- Ta₂MoCN₂ (space group Amm2, no. 38): Meep, on r2SCAN extinction ratio of the wire grid at 365 nm 45.8 dB, pass-axis transmittance of the wire grid at 365 nm 59 %
- Bi2CdSnS5 (space group P3m1): Meep, on r2SCAN with the gap of HSE06 extinction ratio of the wire grid at 365 nm 53.8 dB, pass-axis transmittance of the wire grid at 365 nm 55 %
- HfZrO (space group Cmmm): Meep, on r2SCAN extinction ratio of the wire grid at 365 nm 29.0 dB, pass-axis transmittance of the wire grid at 365 nm 65 %
- Ta3WO (space group P4/mmm): Meep, on r2SCAN extinction ratio of the wire grid at 365 nm 34.1 dB, pass-axis transmittance of the wire grid at 365 nm 66 %